With transition-state theory on ωB97M-V//r²SCAN+rVV10, we obtain for the reaction O-Co(iPr-amd)* + HCOOH → O-Co(O2CH)* + HiPr-amd (co-reactant's ligand exchange; following O-H* + Co(iPr-amd)2 → O-Co(iPr-amd)* + HiPr-amd; the grafted Co is bonded to one O and one OH of the surface; iPr-amd = N,N'-diisopropylacetamidinato) on α-cristobalite SiO2(101) terminated by 4.9 non-geminal single silanol groups per nm² (A = 1.63 nm² per surface cell) (remark: r2SCAN+rVV10 missed its lab check on barriers; a lower path may exist; the products lie above the transition state; the reference surface isn't in its lowest form; the reference surface relaxed to a lower form) a log10 k_ads→TS (k in s⁻¹) at 100 °C of 11.6, a log10 k_ads→TS (k in s⁻¹) at 200 °C of 11.9 and a log10 k_ads→TS (k in s⁻¹) at 300 °C of 12.1.